F impurity at the hcp Ru (10-11)[1-210] symmetric tilt GB, solute in place of Ru, solute density per area 2.53 nm⁻² by DFT (r2SCAN) => shortest F-Ru distance 2.15 Å, Bader charge of the F solute -0.71 e, expansion normal to the boundary, relative to the clean one -0.01 Å